Calculated properties

| formula | case | method | remark | result |
|---|---|---|---|---|
| 8-layer WS2 slab with the stacking sequence AbA BcB CaC AbA BcB CaC AbA BcB | sites lettered from the bottom, anions in capitals | rev-vdW-DF2 | not checked against measurements | change in average atomic-site electrostatic potential from layer 1 to layer 2 (numbered from the bottom up) -52.3 mV; change in average atomic-site electrostatic potential from layer 2 to layer 3 (numbered from the bottom up) -61.1 mV; change in average atomic-site electrostatic potential from layer 3 to layer 4 (numbered from the bottom up) -61.2 mV; change in average atomic-site electrostatic potential from layer 4 to layer 5 (numbered from the bottom up) -61.1 mV; change in average atomic-site electrostatic potential from layer 5 to layer 6 (numbered from the bottom up) -61.2 mV; change in average atomic-site electrostatic potential from layer 6 to layer 7 (numbered from the bottom up) -61.3 mV |
| 5-layer stack of BN in Ab Bc Ca Bc Cb stacking | sites lettered from the bottom, anions in capitals | optB86b-vdW | not checked against measurements | change in average atomic-site electrostatic potential from layer 1 to layer 2 (numbered from the bottom up) 163.2 mV; change in average atomic-site electrostatic potential from layer 2 to layer 3 (numbered from the bottom up) 141.0 mV; change in average atomic-site electrostatic potential from layer 3 to layer 4 (numbered from the bottom up) -137.6 mV; change in average atomic-site electrostatic potential from layer 4 to layer 5 (numbered from the bottom up) -26.0 mV |